First-principles data

- PuFeSi2 (space group Cmcm): r2SCAN atomic volume 16.9 Å3/atom
- La3CSb (space group P6_3/mmc): r2SCAN atomic volume 27.6 Å3/atom